First-principles data

hydroxylated α-Al2O3(0001), with 15.3 bridging OH per nm², band of the bend of OH bonded to two Al (mixed with the bend of OH bonded to two Al and Hf; the highest in wavenumber of 4 such; one mode per cell) at the reacting site after the step O-H* + Hf(MeCp)2Me(OMe) → O-Hf(MeCp)2(OMe)* + CH4, 1.4 nm² cell | r²SCAN+rVV10 (remark: the product may have lower forms) | participation of the named motion in the band: 70 %
otherwise H-covered Si(001)-2×1, band of the umbrella of SiH3 bonded to Si (mixed with the umbrella of SiH3 bonded to Ge; one mode per cell) at the reacting site after the step Si2H6(g) → SiH3* + SiH3* (at the two atoms of one dimer (bare Si and bare Ge)), 2.4 nm² cell | r²SCAN+rVV10 (remark: the product may have lower forms) | participation of the named motion in the band: 76 %
amorphous SiO₂ with 4.1 OH/nm², band of the bend of OH bonded to Si (mixed with the Si-O stretch of OH bonded to Si; motion of the slab's own bonds; the 2nd highest in wavenumber of 3 such; one mode per cell) at the reacting site before the step O-H* + SiMe3Cl → O-SiMe3* + HCl, 1.5 nm² cell | r²SCAN+rVV10 (remark: one small patch, and a learned potential made the glass) | participation of the named motion in the band: 33 %
hydroxylated monoclinic HfO₂(-111) with terminal and bridging OH densities of 2.3 and 2.3 nm⁻² respectively, band of the skeletal bend at C bonded to C and three F (mixed with the skeletal bend at C bonded to C and two O; the 3rd highest in wavenumber of 4 such; 3 modes per cell) at the reacting site after the step OH* + CF3COOH → O2CCF3* + H2O, 1.3 nm² cell | r²SCAN+rVV10 (remark: the product may have lower forms) | participation of the named motion in the band: 49 %
NH₂/NH-terminated β-Si₃N₄(0001) (6.0 NH₂ nm⁻², 6.0 NH nm⁻²), band of the bend of NH bonded to Mo and N (the lower in wavenumber of 2 such; one mode per cell) at the reacting site after the step N-MoF5* + N2H4 → N-MoF4(NHNH2)* + HF (earlier: MoF6 binds at N-H and loses F as HF; one surface proton had also moved), 1.5 nm² cell | r²SCAN+rVV10 (remark: the product may have lower forms; less sure, as it couples to atoms that were held) | participation of the named motion in the band: 61 %